DFT results

r2SCAN on HSE06 geometries gives Sc at the Al position paired with B at the Al position in w-AlN (charge -1, spin 1/2, about C1 symmetry, nucleus: Sc with 5 N at 2.08 to 2.86 Å, part of the defect and with the most spin) (remark: not checked against measurements) an e²qQ/h of ⁴⁵Sc of -21.2 MHz.